Relaxed structures from a DFT study of these cases:
- P on Si's site with added H near the interface of Si3N4 on Si(001)
- P on Si's site near the interface of Si3N4 on Si(001)

They can include metastable forms and reference structures, such as a clean host or a free molecule. Learned potentials proposed many of the starting structures, and made any amorphous part.

A periodic cell (H18N72PSi162, charge -1), relaxed in r2SCAN:
253
Lattice="11.5491 0 0 0 11.5491 0 0.5542 0.4135 28.1478" pbc="T T T"
N 6.855 3.537 0.031
Si 6.564 8.953 0.044
N 11.397 5.032 0.083
N 6.555 10.641 0.118
H 0.119 5.986 0.286
N 4.037 3.938 0.462
N 4.156 0.222 0.567
Si 9.712 0.463 0.798
Si 9.919 4.565 0.979
Si 9.718 8.473 0.972
Si 2.478 3.468 1.146
Si 5.636 3.804 1.222
Si 2.546 11.523 1.235
Si 2.814 7.731 1.322
Si 5.643 11.417 1.413
Si 5.207 7.836 1.54
Si 9.96 2.379 2.213
Si 2.125 5.673 2.343
Si 9.767 6.4 2.373
Si 5.882 5.818 2.518
Si 9.63 10.215 2.479
Si 5.981 1.921 2.582
Si 2.157 9.64 2.57
Si 2.258 1.81 2.697
Si 5.713 9.677 2.926
Si 8.027 2.173 3.717
Si 0.182 6.06 3.696
Si 0.193 2.156 3.779
Si 7.875 6.063 3.774
Si 0.095 9.889 3.765
Si 3.957 5.783 3.894
Si 7.822 9.855 3.946
Si 4.127 1.932 4.055
Si 3.834 9.733 4.213
Si 0.181 4.114 5.107
Si 7.925 4.087 5.116
Si 0.167 7.929 5.141
Si 0.155 0.234 5.188
Si 7.882 0.276 5.221
Si 4.042 3.931 5.302
Si 3.938 7.713 5.336
Si 7.853 7.905 5.253
Si 3.988 0.113 5.495
Si 9.827 4.066 6.512
Si 9.805 0.199 6.593
Si 2.06 4.032 6.563
Si 6.016 4.037 6.561
Si 1.997 7.84 6.631
Si 5.926 7.842 6.606
Si 9.821 7.863 6.56
Si 1.987 0.206 6.694
Si 6 0.189 6.681
Si 9.807 2.16 7.908
Si 9.806 5.952 7.932
Si 9.792 9.794 7.927
Si 5.972 2.15 7.974
Si 2.05 2.156 7.982
Si 2.057 5.926 7.966
Si 5.964 5.933 7.961
Si 2.048 9.774 7.981
Si 5.961 9.761 7.968
Si 11.69 2.141 9.329
Si 4.012 2.152 9.3
Si 7.908 2.154 9.31
Si 11.707 5.937 9.326
Si 4.009 5.951 9.297
Si 7.884 5.95 9.313
Si 7.88 9.742 9.35
Si 4.005 9.768 9.331
P 11.695 9.752 9.341
Si 4.022 0.185 10.604
Si 7.882 0.188 10.602
Si 11.711 0.161 10.628
Si 4.003 4.062 10.692
Si 7.878 4.065 10.716
Si 11.716 4.059 10.745
Si 4.019 7.838 10.713
Si 7.865 7.819 10.745
Si 11.742 7.82 10.755
Si 5.951 0.217 11.932
Si 2.108 0.177 11.956
Si 5.92 4.08 12.049
Si 9.786 11.653 11.961
Si 2.108 4.075 12.095
Si 9.797 4.069 12.084
Si 2.124 7.831 12.122
Si 5.92 7.818 12.112
Si 9.795 7.795 12.095
Si 2.137 2.093 13.346
Si 5.883 2.122 13.319
Si 9.815 2.052 13.257
Si 2.083 9.844 13.343
Si 5.982 9.861 13.281
Si 9.796 9.753 13.359
Si 2.138 5.931 13.594
Si 5.884 5.903 13.568
Si 9.816 5.92 13.576
Si 7.861 2.007 14.529
Si 11.726 2.018 14.598
Si 4.058 10.014 14.586
Si 7.865 9.729 14.685
Si 11.712 9.775 14.72
Si 4.022 2.182 14.793
Si 7.821 5.841 14.919
Si 11.764 5.925 14.988
Si 4.022 5.918 15.124
Si 7.856 11.709 15.929
Si 4.13 8.208 15.982
Si 11.646 11.72 16.026
Si 4.015 0.276 16.133
Si 7.878 3.739 16.072
Si 11.725 3.79 16.096
Si 7.777 7.858 16.152
Si 11.847 7.974 16.252
Si 4.004 3.801 16.569
H 9.606 9.788 17.157
Si 9.687 0.677 17.288
Si 9.806 3.147 17.278
Si 9.744 8.298 17.31
Si 2.366 8.682 17.398
Si 6.033 11.692 17.39
Si 1.997 11.784 17.402
Si 5.916 8.522 17.471
Si 6.177 3.209 17.631
Si 1.819 3.306 17.726
N 6.073 10.126 18.193
N 2.117 10.246 18.271
N 6.293 1.54 18.457
N 1.633 1.638 18.486
N 2.782 7.44 18.559
H 6.386 6.649 18.796
N 5.674 7.375 18.76
N 9.816 3.994 18.871
N 6.66 4.328 18.939
N 1.348 4.524 18.94
H 11.592 7.181 18.909
H 6.808 10.091 18.909
N 4.03 5.101 19.438
Si 4.191 6.835 19.412
Si 9.933 11.152 19.401
Si 1.364 7.335 19.545
N 11.137 9.886 19.452
Si 9.829 8.708 19.614
Si 8.236 4.063 19.664
Si 11.341 4.247 19.754
Si 1.25 10.147 19.798
Si 0.788 1.365 20.049
N 8.753 10.072 20.123
N 10.675 0.865 20.234
Si 6.428 1.681 20.21
Si 5.383 4.298 20.181
Si 2.481 4.893 20.261
H 10.054 1.651 20.395
N 7.835 2.616 20.612
N 1.639 8.732 20.562
N 5.116 2.701 20.695
N 0.511 2.923 20.655
N 1.756 6.331 20.821
N 1.596 11.534 20.814
H 4.011 10.253 20.87
N 9.304 7.757 20.989
H 6.139 8.666 21.032
N 8.402 5.045 21.081
N 4.167 7.171 21.191
N 10.961 5.066 21.266
N 6.002 0.559 21.503
Si 2.589 7.722 21.536
H 6.527 5.789 21.601
Si 8.358 9.213 21.598
N 5.792 5.096 21.664
Si 9.604 6.146 21.679
N 6.63 9.214 21.737
N 3.1 4.371 21.811
N 3.998 10.394 21.882
Si 11.257 3.486 22.04
Si 8.307 3.586 21.989
Si 4.895 1.794 22.15
Si 4.296 5.699 22.21
Si 2.662 11.471 22.23
Si 5.71 10.57 22.288
N 3.181 1.573 22.362
N 9.793 2.777 22.379
H 11.602 8.759 22.481
Si 2.513 3.104 22.833
H 11.032 11.569 22.796
N 11.316 7.971 23.052
N 2.421 8.076 23.122
N 0.828 3.039 23.214
N 8.973 9.537 23.23
N 9.297 6.412 23.417
N 7.997 3.805 23.703
N 5.449 2.033 23.811
Si 9.825 8.081 23.829
N 2.107 10.837 23.808
N 10.9 11.521 23.806
N 8.229 0.941 23.852
Si 9.112 2.412 23.899
N 4.225 5.943 23.914
Si 1.112 7.429 23.936
N 6.06 10.821 23.999
N 1.362 5.786 24.088
H 4.447 7.922 24.233
Si 9.236 11.078 24.175
Si 2.678 9.246 24.321
Si 6.595 0.88 24.439
N 3.088 3.526 24.372
H 0.601 5.271 24.523
Si 8.395 5.322 24.476
Si 2.831 5.2 24.743
N 4.312 8.819 24.691
Si 11.989 2.743 24.837
Si 0.807 11.539 24.772
N 7.047 6.298 24.881
Si 5.5 5.637 25.017
N 10.282 2.508 25.07
Si 4.473 2.793 25.065
N 1.412 8.432 25.331
Si 5.568 9.767 25.284
N 1.3 1.485 25.528
N 10.103 8.395 25.553
N 5.244 4.136 25.789
N 11.948 4.084 25.898
N 8.815 10.836 25.851
N 9.113 4.879 26.009
N 11.893 10.714 26.144
N 6.582 1.007 26.182
Si 10.308 3.72 26.249
N 3.931 1.727 26.308
N 6.989 8.839 26.272
Si 11.669 9.037 26.264
Si 6.773 7.076 26.439
Si 8.824 9.224 26.352
N 2.817 5.339 26.482
N 4.753 10.577 26.515
N 5.197 6.517 26.565
Si 2.312 1.718 26.936
Si 5.042 0.63 26.997
H 4.05 10.031 26.996
Si 8.006 11.938 27.028
Si 4.445 5.062 27.069
Si 1.418 4.576 27.156
H 10.265 3.256 27.633
Si 8.584 5.084 27.681
N 7.796 6.586 27.681
Si 11.999 11.08 27.824
N 9.039 1.331 27.891
N 2.062 3.183 27.93
H 2.982 8.329 28.039
N 11.605 9.25 28.028
N 2.041 11.885 27.987
H 7.748 2.982 28.125
H 8.384 7.314 28.076
N 8.845 9.005 28.061

A periodic cell (H18N72PSi162, net moment 1 μB), relaxed in r2SCAN:
253
Lattice="11.5491 0 0 0 11.5491 0 0.5542 0.4135 28.1478" pbc="T T T"
N 6.862 3.534 0.04
Si 6.564 8.952 0.039
N 11.404 5.03 0.093
N 6.559 10.64 0.122
H 0.109 5.995 0.269
N 4.039 3.938 0.466
N 4.158 0.224 0.57
Si 9.715 0.462 0.795
Si 9.922 4.564 0.977
Si 9.718 8.473 0.969
Si 2.481 3.463 1.145
Si 5.639 3.803 1.223
Si 2.549 11.521 1.234
Si 2.815 7.728 1.322
Si 5.646 11.415 1.411
Si 5.21 7.836 1.541
Si 9.963 2.376 2.213
Si 2.126 5.668 2.342
Si 9.768 6.397 2.373
Si 5.882 5.818 2.518
Si 9.63 10.212 2.48
Si 5.986 1.916 2.584
Si 2.161 9.639 2.571
Si 2.263 1.807 2.701
Si 5.715 9.678 2.928
Si 8.033 2.168 3.722
Si 0.183 6.058 3.695
Si 0.197 2.155 3.78
Si 7.877 6.061 3.776
Si 0.097 9.887 3.762
Si 3.958 5.781 3.895
Si 7.824 9.853 3.949
Si 4.133 1.929 4.06
Si 3.836 9.735 4.214
Si 0.181 4.113 5.106
Si 7.926 4.085 5.115
Si 0.167 7.929 5.136
Si 0.159 0.231 5.185
Si 7.886 0.271 5.226
Si 4.045 3.93 5.301
Si 3.941 7.714 5.333
Si 7.854 7.902 5.252
Si 3.993 0.112 5.5
Si 9.827 4.065 6.51
Si 9.812 0.196 6.597
Si 2.061 4.034 6.559
Si 6.018 4.035 6.56
Si 2 7.843 6.626
Si 5.928 7.84 6.604
Si 9.823 7.86 6.559
Si 1.99 0.21 6.693
Si 6.004 0.189 6.684
Si 9.806 2.161 7.911
Si 9.806 5.949 7.934
Si 9.799 9.786 7.939
Si 2.047 2.16 7.984
Si 5.974 2.15 7.977
Si 2.058 5.928 7.962
Si 5.966 5.932 7.96
Si 2.052 9.776 7.982
Si 5.966 9.759 7.968
Si 11.687 2.147 9.33
Si 4.011 2.156 9.297
Si 7.907 2.155 9.314
Si 7.884 5.949 9.313
Si 11.709 5.936 9.323
Si 4.01 5.953 9.292
Si 4.011 9.772 9.328
P 11.704 9.752 9.344
Si 7.882 9.742 9.354
Si 4.022 0.189 10.599
Si 7.882 0.189 10.603
Si 11.711 0.165 10.625
Si 4.001 4.067 10.688
Si 7.878 4.067 10.717
Si 11.715 4.062 10.748
Si 4.02 7.84 10.707
Si 7.866 7.817 10.744
Si 11.737 7.819 10.749
Si 5.949 0.221 11.931
Si 2.109 0.182 11.954
Si 5.917 4.084 12.048
Si 9.787 11.653 11.961
Si 2.11 4.078 12.096
Si 9.796 4.07 12.087
Si 2.125 7.836 12.121
Si 5.919 7.824 12.111
Si 9.793 7.796 12.099
Si 2.137 2.096 13.346
Si 5.883 2.125 13.317
Si 9.817 2.053 13.257
Si 2.078 9.849 13.342
Si 5.979 9.866 13.281
Si 9.796 9.755 13.362
Si 2.137 5.932 13.597
Si 5.883 5.908 13.566
Si 9.815 5.92 13.582
Si 7.861 2.01 14.525
Si 11.728 2.018 14.597
Si 4.053 10.018 14.583
Si 7.862 9.732 14.685
Si 11.71 9.776 14.721
Si 4.022 2.185 14.79
Si 7.818 5.845 14.918
Si 11.765 5.926 14.989
Si 4.024 5.923 15.12
Si 7.855 11.714 15.926
Si 4.126 8.214 15.98
Si 11.644 11.723 16.026
Si 4.014 0.278 16.131
Si 7.878 3.738 16.07
Si 11.724 3.79 16.096
Si 7.776 7.86 16.152
Si 11.844 7.975 16.252
Si 4.001 3.802 16.57
H 9.611 9.788 17.141
Si 9.685 0.678 17.289
Si 9.805 3.15 17.28
Si 9.744 8.299 17.312
Si 2.364 8.681 17.401
Si 6.033 11.696 17.389
Si 1.995 11.786 17.404
Si 5.913 8.525 17.47
Si 6.179 3.212 17.635
Si 1.816 3.308 17.731
N 6.077 10.129 18.185
N 2.113 10.246 18.266
N 6.29 1.546 18.454
N 1.631 1.639 18.484
N 2.777 7.437 18.555
N 5.666 7.375 18.75
H 6.386 6.659 18.802
N 9.815 3.996 18.869
N 6.659 4.331 18.938
N 1.346 4.526 18.938
H 11.59 7.181 18.906
H 6.808 10.094 18.907
N 4.027 5.1 19.435
Si 4.187 6.833 19.412
N 11.134 9.889 19.447
Si 9.931 11.154 19.405
Si 1.361 7.333 19.547
Si 9.825 8.712 19.617
Si 8.236 4.065 19.666
Si 11.34 4.248 19.756
Si 1.248 10.148 19.798
Si 0.788 1.367 20.052
N 8.75 10.076 20.124
N 10.674 0.869 20.23
Si 6.427 1.683 20.213
Si 5.38 4.299 20.183
Si 2.48 4.892 20.263
H 10.053 1.652 20.405
N 7.835 2.618 20.61
N 1.637 8.732 20.558
N 5.115 2.703 20.694
N 0.513 2.926 20.656
N 1.754 6.33 20.822
N 1.596 11.535 20.812
H 4.01 10.252 20.871
N 9.302 7.759 20.988
H 6.134 8.66 21.041
N 8.402 5.047 21.081
N 4.166 7.172 21.188
N 10.96 5.067 21.267
N 6.001 0.56 21.502
Si 2.588 7.724 21.535
H 6.527 5.792 21.601
Si 8.355 9.214 21.601
N 5.792 5.099 21.662
Si 9.603 6.148 21.68
N 6.628 9.215 21.738
N 3.101 4.372 21.812
N 3.996 10.394 21.883
Si 11.257 3.487 22.042
Si 8.307 3.588 21.989
Si 4.894 1.795 22.151
Si 4.296 5.701 22.211
Si 2.661 11.473 22.23
Si 5.709 10.571 22.289
N 3.179 1.574 22.361
N 9.792 2.776 22.378
H 11.602 8.764 22.488
Si 2.513 3.106 22.834
H 11.032 11.569 22.798
N 11.315 7.971 23.05
N 2.42 8.077 23.12
N 0.828 3.041 23.216
N 8.972 9.537 23.231
N 9.296 6.414 23.416
N 7.998 3.806 23.703
N 5.448 2.033 23.811
Si 9.825 8.082 23.83
N 2.106 10.838 23.808
N 10.899 11.522 23.808
N 8.229 0.942 23.853
Si 9.111 2.412 23.899
N 4.226 5.944 23.916
Si 1.111 7.429 23.936
N 6.059 10.822 24
N 1.363 5.786 24.09
H 4.445 7.922 24.238
Si 9.236 11.079 24.176
Si 2.677 9.246 24.32
Si 6.595 0.881 24.439
N 3.088 3.527 24.374
H 0.6 5.271 24.52
Si 8.395 5.324 24.475
Si 2.831 5.201 24.744
N 4.311 8.82 24.693
Si 11.988 2.743 24.838
Si 0.806 11.539 24.772
N 7.047 6.3 24.883
Si 5.5 5.638 25.018
N 10.281 2.509 25.07
Si 4.474 2.794 25.066
N 1.413 8.431 25.331
Si 5.566 9.769 25.285
N 1.299 1.486 25.531
N 10.103 8.394 25.555
N 5.245 4.136 25.792
N 11.948 4.083 25.902
N 8.816 10.837 25.853
N 9.113 4.881 26.011
N 11.894 10.714 26.145
N 6.582 1.007 26.184
Si 10.307 3.72 26.249
N 3.931 1.729 26.311
N 6.989 8.839 26.279
Si 11.67 9.036 26.263
Si 6.773 7.075 26.442
Si 8.826 9.224 26.352
N 2.818 5.337 26.485
N 4.756 10.577 26.52
N 5.197 6.518 26.569
Si 2.312 1.718 26.936
Si 5.042 0.632 26.997
H 4.044 10.035 26.992
Si 8.006 11.938 27.028
Si 4.446 5.061 27.07
Si 1.419 4.576 27.157
H 10.26 3.255 27.633
Si 8.585 5.083 27.68
N 7.793 6.584 27.689
Si 12.002 11.078 27.823
N 9.037 1.331 27.897
N 2.061 3.182 27.935
H 2.984 8.326 28.041
N 11.607 9.249 28.03
N 2.041 11.885 27.991
H 7.754 2.978 28.131
H 8.388 7.312 28.074
N 8.846 9.003 28.063

A periodic cell (H18N72PSi162, charge +1), relaxed in r2SCAN:
253
Lattice="11.5491 0 0 0 11.5491 0 0.5542 0.4135 28.1478" pbc="T T T"
N 6.867 3.53 0.046
Si 6.565 8.949 0.034
N 11.409 5.025 0.099
N 6.565 10.638 0.126
H 0.1 5.997 0.256
N 4.042 3.936 0.471
N 4.162 0.223 0.574
Si 9.719 0.461 0.79
Si 9.924 4.56 0.974
Si 9.72 8.472 0.966
Si 2.484 3.457 1.143
Si 5.642 3.8 1.224
Si 2.553 11.518 1.232
Si 2.817 7.722 1.322
Si 5.65 11.412 1.41
Si 5.213 7.836 1.542
Si 9.965 2.37 2.213
Si 2.126 5.663 2.339
Si 9.769 6.394 2.372
Si 5.883 5.817 2.518
Si 9.631 10.21 2.479
Si 5.991 1.91 2.587
Si 2.165 9.635 2.569
Si 2.267 1.802 2.703
Si 5.716 9.677 2.929
Si 8.04 2.16 3.729
Si 0.183 6.055 3.693
Si 0.2 2.152 3.78
Si 7.879 6.057 3.776
Si 0.099 9.884 3.758
Si 3.958 5.778 3.893
Si 7.827 9.849 3.95
Si 4.138 1.925 4.063
Si 3.837 9.735 4.215
Si 0.18 4.112 5.103
Si 7.926 4.081 5.113
Si 0.167 7.928 5.13
Si 0.164 0.226 5.181
Si 7.892 0.262 5.233
Si 7.855 7.899 5.25
Si 4.046 3.928 5.299
Si 3.944 7.712 5.328
Si 3.998 0.11 5.503
Si 9.826 4.062 6.507
Si 9.823 0.192 6.603
Si 2.06 4.035 6.553
Si 6.018 4.034 6.557
Si 2.001 7.845 6.62
Si 5.929 7.839 6.602
Si 9.826 7.855 6.557
Si 1.993 0.216 6.692
Si 6.009 0.19 6.687
Si 9.802 2.162 7.914
Si 9.803 5.945 7.934
Si 2.043 2.165 7.985
Si 5.974 2.152 7.978
Si 2.059 5.928 7.957
Si 5.965 5.932 7.957
Si 2.056 9.777 7.98
Si 5.97 9.758 7.966
Si 9.806 9.773 7.956
Si 4.008 2.162 9.295
Si 7.903 2.157 9.316
Si 11.683 2.156 9.33
Si 7.881 5.948 9.312
Si 11.709 5.933 9.316
Si 4.009 5.956 9.286
Si 4.017 9.778 9.325
P 11.714 9.754 9.35
Si 7.881 9.742 9.36
Si 4.02 0.195 10.595
Si 7.88 0.193 10.603
Si 11.708 0.172 10.625
Si 3.997 4.074 10.683
Si 7.876 4.069 10.717
Si 4.018 7.843 10.699
Si 7.862 7.814 10.742
Si 11.725 7.822 10.736
Si 11.713 4.066 10.752
Si 5.946 0.226 11.93
Si 2.108 0.19 11.952
Si 5.912 4.088 12.045
Si 9.784 11.656 11.963
Si 2.111 4.082 12.097
Si 9.792 4.073 12.09
Si 2.124 7.849 12.117
Si 5.914 7.83 12.109
Si 9.786 7.801 12.102
Si 2.135 2.101 13.346
Si 5.881 2.13 13.315
Si 9.816 2.057 13.258
Si 2.07 9.858 13.342
Si 5.974 9.872 13.281
Si 9.793 9.76 13.366
Si 2.13 5.934 13.597
Si 5.879 5.913 13.562
Si 9.811 5.922 13.587
Si 7.858 2.014 14.521
Si 11.726 2.021 14.597
Si 4.047 10.023 14.579
Si 7.857 9.737 14.683
Si 11.705 9.779 14.723
Si 4.021 2.188 14.786
Si 7.813 5.851 14.915
Si 11.761 5.928 14.991
Si 4.022 5.931 15.113
Si 7.852 11.721 15.924
Si 4.119 8.221 15.978
Si 11.64 11.727 16.027
Si 4.012 0.281 16.129
Si 7.878 3.741 16.067
Si 11.722 3.791 16.096
Si 7.772 7.865 16.15
Si 11.839 7.979 16.253
Si 3.994 3.805 16.569
H 9.611 9.789 17.124
Si 9.682 0.679 17.29
Si 9.802 3.154 17.282
Si 9.74 8.302 17.313
Si 2.36 8.681 17.403
Si 6.031 11.702 17.388
Si 1.992 11.787 17.405
Si 5.908 8.53 17.469
Si 6.18 3.217 17.639
Si 1.812 3.309 17.735
N 6.077 10.133 18.178
N 2.11 10.247 18.26
N 6.287 1.552 18.449
N 1.629 1.641 18.48
N 2.772 7.432 18.549
N 5.657 7.376 18.74
H 6.391 6.677 18.819
N 9.814 3.999 18.867
N 6.659 4.334 18.936
N 1.344 4.526 18.936
H 11.587 7.179 18.904
H 6.801 10.097 18.907
N 4.025 5.097 19.431
Si 4.182 6.831 19.41
N 11.132 9.89 19.441
Si 9.928 11.155 19.41
Si 1.357 7.33 19.546
Si 9.823 8.714 19.62
Si 8.235 4.067 19.668
Si 11.339 4.249 19.758
Si 1.246 10.148 19.798
Si 0.787 1.367 20.054
N 8.749 10.077 20.126
N 10.673 0.872 20.227
Si 6.427 1.684 20.215
Si 5.378 4.3 20.184
Si 2.479 4.89 20.265
H 10.053 1.651 20.418
N 7.836 2.618 20.608
N 1.637 8.731 20.553
N 5.115 2.702 20.693
N 0.515 2.927 20.656
N 1.754 6.329 20.82
N 1.596 11.535 20.809
H 4.011 10.254 20.869
N 9.3 7.758 20.986
N 8.402 5.047 21.082
H 6.129 8.651 21.05
N 4.165 7.171 21.184
N 10.96 5.067 21.267
N 6.002 0.559 21.501
Si 2.588 7.724 21.533
H 6.529 5.792 21.601
Si 8.353 9.213 21.604
N 5.792 5.101 21.661
Si 9.604 6.148 21.682
N 6.627 9.214 21.739
N 3.102 4.372 21.812
N 3.996 10.393 21.882
Si 11.258 3.487 22.044
Si 8.308 3.586 21.991
Si 4.894 1.794 22.152
Si 4.296 5.701 22.213
Si 2.662 11.472 22.231
Si 5.708 10.569 22.29
N 3.18 1.574 22.36
N 9.793 2.774 22.378
H 11.603 8.769 22.496
Si 2.514 3.105 22.836
H 11.033 11.568 22.799
N 11.316 7.969 23.05
N 2.42 8.076 23.119
N 0.83 3.039 23.216
N 8.973 9.535 23.233
N 9.297 6.412 23.417
N 7.999 3.805 23.704
N 5.45 2.032 23.812
Si 9.826 8.079 23.831
N 2.107 10.837 23.807
N 10.9 11.521 23.809
N 8.23 0.94 23.854
Si 9.113 2.41 23.9
N 4.228 5.943 23.917
Si 1.112 7.426 23.934
N 6.059 10.821 24.001
N 1.365 5.784 24.09
H 4.446 7.92 24.241
Si 9.237 11.078 24.176
Si 2.677 9.245 24.319
Si 6.596 0.879 24.439
N 3.09 3.525 24.376
H 0.601 5.269 24.518
Si 8.396 5.322 24.477
Si 2.833 5.2 24.745
N 4.311 8.819 24.694
Si 11.99 2.741 24.839
Si 0.807 11.537 24.772
N 7.05 6.299 24.887
Si 5.502 5.636 25.02
N 10.283 2.508 25.072
Si 4.475 2.793 25.066
N 1.414 8.429 25.33
Si 5.565 9.768 25.285
N 1.299 1.483 25.533
N 10.105 8.391 25.556
N 5.248 4.134 25.794
N 11.951 4.082 25.903
N 8.82 10.835 25.856
N 9.114 4.879 26.014
N 11.896 10.711 26.146
N 6.584 1.005 26.186
Si 10.31 3.72 26.25
N 3.932 1.728 26.314
N 6.991 8.838 26.285
Si 11.672 9.032 26.261
Si 6.775 7.072 26.445
Si 8.829 9.222 26.353
N 2.82 5.334 26.488
N 4.76 10.574 26.526
N 5.199 6.516 26.573
Si 2.313 1.715 26.936
Si 5.044 0.631 26.997
H 4.037 10.037 26.987
Si 8.009 11.937 27.027
Si 4.449 5.059 27.071
Si 1.421 4.573 27.158
H 10.269 3.26 27.636
Si 8.584 5.082 27.681
N 7.791 6.581 27.697
Si 12.005 11.074 27.821
N 9.038 1.331 27.899
N 2.062 3.179 27.941
H 2.987 8.32 28.041
N 11.611 9.246 28.031
N 2.043 11.882 27.994
H 7.759 2.975 28.135
H 8.391 7.31 28.073
N 8.848 8.999 28.065
